First-principles data

When a boron-on-silicon substitution next to a hydrogen interstitial (B_Si–H_i) in beta-silicon nitride (N↑ − N↓ equivalent to 0 μB at q = 0 and 1 μB at q = -1, higher-lying local minimum at q = -1) is calculated with DFT-r2SCAN (remark: it has rearranged away from the named sites; one charge is never the lowest (negative U); such values missed their lab check), the relaxation energy (charge 0, from the geometry of charge -1) is 1.47 eV.
When a titanium interstitial (Ti_i) in monoclinic hafnium dioxide (total spin moment of 0 μB in the +2 charge state and 1 μB in the +1 charge state) is calculated with DD-r2SCAN (remark: the spin is unsure; a lower electronic state was found; such values missed their lab check), the relaxation energy (charge +2, from the geometry of charge +1) is 0.89 eV, the Huang Rhys factor (charge +2, from the geometry of charge +1) is 19, the effective phonon energy (charge +2, along the +2/+1 configuration coordinate) is 38 meV, the relaxation energy (charge +1, from the geometry of charge +2) is 0.88 eV, the Huang Rhys factor (charge +1, from the geometry of charge +2) is 19 and the effective phonon energy (charge +1, along the +2/+1 configuration coordinate) is 37 meV.
When a fluorine interstitial (F_i) in gallium(III) nitride (total spin moment of 1 μB in the 0 charge state and 0 μB in the -1 charge state) is calculated with DFT-r2SCAN (remark: one charge is never the lowest (negative U); from an extrapolated curve; such values missed their lab check), the relaxation energy (charge 0, from the geometry of charge -1) is 1.07 eV and the Huang Rhys factor (charge 0, from the geometry of charge -1) is 51.
When a cobalt-on-gallium substitution (CoGa) in IGZO (P2/m) (ordered cations, spin moment of 3 μB in the +1 charge state and 4 μB in the 0 charge state) is calculated with DFT-r2SCAN (remark: the spin is unsure; a lower electronic state was found; from an extrapolated curve; such values missed their lab check), the relaxation energy (charge +1, from the geometry of charge 0) is 0.68 eV and the Huang Rhys factor (charge +1, from the geometry of charge 0) is 15.
When a copper interstitial (Cu_i) in silicon (total spin moment of 0 μB in the +1 charge state and 1 μB in the 0 charge state) is calculated with DD-r2SCAN (remark: such values missed their lab check), the relaxation energy (charge +1, from the geometry of charge 0) is 0.01 eV, the Huang Rhys factor (charge +1, from the geometry of charge 0) is 0.26, the effective phonon energy (charge +1, along the +1/0 configuration coordinate) is 37 meV, the relaxation energy (charge 0, from the geometry of charge +1) is 0.01 eV, the Huang Rhys factor (charge 0, from the geometry of charge +1) is 0.26 and the effective phonon energy (charge 0, along the +1/0 configuration coordinate) is 36 meV.
When a nitrogen interstitial (N_i) in alpha-quartz silicon dioxide (total spin moment of 0 μB in the +1 charge state and 1 μB in the 0 charge state) is calculated with HISS (remark: such values missed their lab check), the relaxation energy (charge +1, from the geometry of charge 0) is 1.70 eV, the Huang Rhys factor (charge +1, from the geometry of charge 0) is 26, the effective phonon energy (charge +1, along the +1/0 configuration coordinate) is 57 meV, the relaxation energy (charge 0, from the geometry of charge +1) is 1.73 eV, the Huang Rhys factor (charge 0, from the geometry of charge +1) is 26 and the effective phonon energy (charge 0, along the +1/0 configuration coordinate) is 60 meV.
When an arsenic-on-silicon substitution next to the carbon vacancy (AsSi–VC) in 4H-silicon carbide (at the h site of Si and the k site of C, spin moment 1 μB in charge state 0 and 0 μB in charge state -1) is calculated with DFT-r2SCAN (remark: such values missed their lab check), the relaxation energy (charge 0, from the geometry of charge -1) is 0.51 eV, the Huang Rhys factor (charge 0, from the geometry of charge -1) is 16, the effective phonon energy (charge 0, along the 0/-1 configuration coordinate) is 27 meV, the relaxation energy (charge -1, from the geometry of charge 0) is 0.50 eV, the Huang Rhys factor (charge -1, from the geometry of charge 0) is 12 and the effective phonon energy (charge -1, along the 0/-1 configuration coordinate) is 36 meV.
When a silicon-on-zirconium substitution (SiZr) in m-zirconium oxide (N↑ − N↓ equivalent to 0 μB at q = 0 and 1 μB at q = -1, higher-lying local minimum at q = 0) is calculated with DD-r2SCAN (remark: from an extrapolated curve; such values missed their lab check), the relaxation energy (charge -1, from the geometry of charge 0) is 2.00 eV and the Huang Rhys factor (charge -1, from the geometry of charge 0) is 69.
When interstitial Rh in α-Al2O3 (R-3c) (net spin 0 μB at charge -1 and 1 μB at charge -2) is calculated with DD-r2SCAN (remark: the same atoms are lower as another defect; such values missed their lab check), the relaxation energy (charge -1, from the geometry of charge -2) is 1.86 eV, the Huang Rhys factor (charge -1, from the geometry of charge -2) is 50, the effective phonon energy (charge -1, along the -1/-2 configuration coordinate) is 31 meV, the effective phonon energy (charge -2, along the -1/-2 configuration coordinate) is 27 meV and the emission width at 0 K (hole capture at charge -2) is 0.66 eV.